Computed values

A Ni_i center in aluminum arsenide (AlAs) was studied in DD-RSH-CAM, where its dNN(Ni–Al) at q = +2 equals 2.62 Å and its dNN(Ni–As) at q = +1 equals 2.48 Å.